First-principles data

Within DFT (r2SCAN), CaS₁₆Si₄Sr₇ in P1 is found to have a volume of 24.5 Å³ per atom.

Within r2SCAN+rVV10, F₃MoNa₃O₃ in R3 is found to have a magnetic moment of 0.00 μB per atom.